Simulation summary

compound	system	method	remark	initial state (IS) energy with the noninteracting neutral passivated defect and H2 gas molecule as the reference [eV]	energy of the activated complex (ref. charge-neutral passivated site alone and free H2) [eV]	E_final − [E(isolated neutral passivated site) + E(H2, gas)] [eV]
near-interface Si dangling bond with three Si back-bonds at Al2O3/Si(001)	0.5 Å into the Si from interface 2, the lower (001) face of Si against Al2O3, total charge 0, reaction: Si-H + H′2 → Si-H′ + HH′	HSE06 hybrid DFT	one path at one site in one model; this method missed its lab check	0.16	2.75	0.25